formula & space group & system & functional & result \\
\hline
BeZn$_3$S$_3$Se & R3m & (11$\bar{2}$0) surface plane, 9.4 Å film & PBE+D3(BJ) & calculated minimum direct band gap 2.531 eV \\
tetragonal ordered Al$_{0.25}$In$_{0.25}$Ga$_{0.5}$P & I-42m & neutral Ga on the In site (GaIn), supercell of 32 atoms & DFT (PBEsol) & mean outward relaxation of the nearest neighbours around the defect -0.130 Å; maximum displacement of a host atom from its unrelaxed position 0.132 Å \\